DFT results

Q: What does B2GP-PLYP-D3(BJ)//ωB97X-D3(BJ) give for the gas-phase ion-pair formation e⁻ + BEtCl → BEt⁺ (rearranged) + Cl⁻ + e⁻ (remark: not checked against measurements)?
A: The thermodynamic threshold (T = 0 K) is 9.06 eV.

Q: What does rev-vdW-DF2 with HSE06 band edges give for an interstitial F atom in cubic AlP (with the pure elements as reservoirs) (remark: a lower state may be missing; not checked against measurements)?
A: The formation energy with the Fermi level at midgap is -2.54 eV and the defect charge state q (EF at midgap) is -1 e.

Q: What does HSE06 on r2SCAN geometries give for an O atom (neighbours Ga at 1.86 Å (which has 4 O), Ga at 1.88 Å (4 O), Zn at 2.12 Å (5 O); H at 2.27 Å; 2.27 Å from the defect) at interstitial H (charge 0; as H on metal; nearest metals Zn at 1.8 Å, Zn at 1.9 Å, Ga at 2.5 Å, Ga at 3.2 Å and Zn at 3.5 Å) in amorphous Ga-Zn oxide (Ga:Zn = 1:1) (remark: a learned potential made the glass; the structure isn't a minimum in HSE06; this form is never the stable one in HSE06)?
A: The s-channel spin population in the atom's projector augmented-wave sphere is 0.004 electrons and the spin-up minus spin-down p occupancy of the atom's PAW sphere is 0.080 electrons.

Q: What does HSE06 on r2SCAN geometries give for an O atom (bonded to 1 In, 1 Ga and 1 Zn; 2.83 Å from the defect) at an O vacancy holding one H (charge -1; as H on metal; the missing O was bonded to 2 In, 1 Ga and 1 Zn; nearest metals Zn at 1.9 Å, In at 2.0 Å, In at 2.5 Å, Ga at 2.6 Å and Zn at 3.2 Å) in In-Ga-Zn oxide (amorphous, 2:1:2 metal atomic ratio) (remark: such values missed their lab check; a learned potential made the glass; metals trap two of the electrons, and in HSE06 such forms are almost never as stable as charge +1)?
A: The ¹⁷O quadrupole coupling constant (C_Q) is 4.98 MHz.

Task: estimate the r2SCAN ΔSCF on r2SCAN+rVV10 geometries result for a B atom (in BCl; bonded to Cl, and to 2 O of the surface) of reacted BCl3 (split into BCl (on O) and 2 × Cl (on Zn)) on hydroxylated wz-ZnO(0001) (5.6 μ-OH nm⁻²) (coverage 0.92 per nm²) (remark: its lab check passed, but had no case like this; the slab has an unscreened polarization field; the slab's own field lowers the top's lines by roughly 0.2 eV against the substrate's; other products may be lower).
Answer: B 1s core-level binding energy (CLBE, from the surface's pre-adsorption vacuum level, aligned to one measured peak) 195.81 eV

Task: estimate the RPBE result for Mo2/Cu(100) (lowest form found, unreacted with the surface) (remark: the same calculation in r2SCAN+rVV10 missed its lab check).
Answer: −E_form per atom of the adsorbed cluster, relative to isolated adatoms (positive = stable) 1.37 eV, E_detach (one atom to an isolated adatom) 2.73 eV, formation energy per atom with respect to bulk metal 2.11 eV and average binding energy per atom of the supported cluster, free-atom reference (positive = bound) 3.54 eV

Task: estimate the PW6B95-D3(BJ)//ωB97X-D3(BJ) result for the product complex of the gas-phase silylation Al(CH3CH(CH3)O)(CH3)2 + SiH4 → Al(SiH3)(CH3)2 + CH3CH(CH3)OH (singlet) (remark: not checked against measurements).
Answer: enthalpy at 298 K with respect to the infinitely separated reactants 45.3 kJ/mol

Task: estimate the transition-state theory on rev-vdW-DF2//r2SCAN+rVV10 result for the reaction O-H* + Ru(C6H6)(chd) → O-Ru(chd)(C6H6·H)* (Ru(C6H6)(chd) = (benzene)(1,3-cyclohexadiene)ruthenium) on a-SiO2 with a surface OH coverage of 4.1 per nm² (1.45 nm² cell, gas at 10 Pa) (remark: this method missed its lab check on sticking probabilities; a lower path may exist; one patch of a glass that a learned potential made; the product can fall back, so it assumes a further step that takes 1 s; the slab has a lower form; with estimated vibrations).
Answer: log10 of the site-normalised net rate (s⁻¹) at 150 °C, parallel reactions not considered -14.7, log10 of the site-normalised net rate (s⁻¹) at 250 °C, parallel reactions not considered -14.8, log10 of the site-normalised net rate (s⁻¹) at 350 °C, parallel reactions not considered -14.9 and log10 of the site-normalised net rate (s⁻¹) at 450 °C, parallel reactions not considered -14.9

Q: What does DFT-LDA give for wurtzite AlN with Li on 8.33% of the cation sites and Ta on 8.33% of the cation sites (stress-free, one quasi-random Al40Li4Ta4N48 cell, single domain) (remark: not checked against measurements)?
A: The piezoelectric modulus e33 is 2.56 C m⁻², the piezoelectric modulus e31 is -0.74 C m⁻², the piezoelectric modulus e15 is -0.29 C m⁻² and the e31,f is -2.09 C m⁻².

Q: What does r2SCAN+rVV10 give for a single rhodium adatom on a bare GaN(10-10) surface?
A: The d_min(adatom–N) at the lowest-energy adsorption site is 2.23 angstrom, the Δz from the clean surface's topmost atom, at the most stable binding site is 1.49 angstrom, the Bader charge at the most stable site is 0.10 e and the adatom local spin magnetic moment, magnitude, by Hirshfeld analysis at the energetically most favorable site is 1.02 Bohr magnetons.

Q: What does r²SCAN give for an O atom (bonded to 3 In and 1 Zn; 3.44 Å from the defect) at an O vacancy (charge 0; the missing O was bonded to 3 In; nearest metals In at 1.5 Å, In at 1.9 Å, In at 2.9 Å, In at 3.5 Å and In at 3.7 Å) in In-Ga-Zn oxide (amorphous, 4:1:1 metal atomic ratio) (remark: not checked against measurements; a learned potential made the glass; the structure isn't a minimum in HSE06; with the core hole its sign may differ)?
A: The O 1s binding energy shift in the initial-state approximation, relative to the O mean in the pristine film is 0.03 eV and the initial-state O 1s core-level binding energy shift relative to the same atom in the defect-free structure is -0.06 eV.

Task: estimate the rev-vdW-DF2 result for cyclo[CH2CH2CH2CH2CHCH]* → cyclo[CH2CH2CH2CHCHCH]* + H* on the Al-terminated (110) surface of Al3Ti (remark: not checked against measurements).
Answer: reaction energy with each species adsorbed separately 0.15 eV

Task: estimate the HSE06 on r2SCAN geometries result for the I2 stacking fault on (0001) in a random wurtzite Zn0.667Mg0.333O alloy (without segregation) (remark: the same calculation in r2SCAN missed its lab check).
Answer: excess energy of the fault per unit area 126 mJ/m²

Task: estimate the HSE06-D3(BJ)//r2SCAN+rVV10 result for the reaction [C2H5O]* + Mo(cht)(CO)3 → [C2H5O]Mo(cht)(CO)2* + CO (Mo(cht)(CO)3 = tricarbonyl(cycloheptatriene)molybdenum) at a full inhibitor layer of ethanol (bound by EtOH + OH* → C2H5O* + H2O; 5.4 per nm²) on amorphous Al2O3 with 7.2 OH per nm² (1.11 nm² cell) (remark: not checked against measurements; one patch of a glass that a learned potential made; the separated products may be too high; the slab has a lower form).
Answer: ΔE, separated reactants → separated products 1.51 eV

Task: estimate the r²SCAN result for one added water molecule (whole or as two hydroxyls) in amorphous In-Zn oxide (In:Zn = 5:1) (charge 0, as two hydroxyls, with O bonded to Zn at 2.00 Å, In at 2.27 Å, In at 2.28 Å, and O bonded to Zn at 2.10 Å, In at 2.20 Å, In at 2.22 Å) (remark: a learned potential made the glass).
Answer: highest harmonic vibrational frequency of the defect atoms (host fixed) 3463 cm^-1 and avg. Bader charge per atom of that O -1.29 e

Q: What does ωB97M-V//ωB97X-D3(BJ) give for the gas-phase oxidative addition RhCl(CO)2 + N2H4 → Rh(NH2)2Cl(CO)2 (remark: this method missed its lab check on activation energies; spin-contaminated)?
A: The singlet TS enthalpy relative to isolated reactants (T = 298 K) is 66.5 kJ/mol.